Simulation summary

When bare tetragonal SrTiO3(001), TiO2-ended, after 2.5 O per nm² were each replaced by 2 F (1.21 nm^2 surface supercell) is calculated with RPBE//r2SCAN+rVV10, the shift of the vacuum level from the unmodified surface (against the potential deep in the slab) is 1.09 eV.